Simulation summary

crystal & space group & theory & remark & alloy formation enthalpy from the Pmmm parent compounds Pd3Au3In2 and Cu3Au3In2 [meV atom⁻¹] \\
\hline
Au6 Cu3 In4 Pd3 & Fmmm & PBEsol & doubtful: the cell and its end members may not have kept one structure & 1.002 \\
Au6 Cu1 In4 Pd5 & Fmmm & BLYP & doubtful: it includes the strain energy of another functional's geometry & 0.081 \\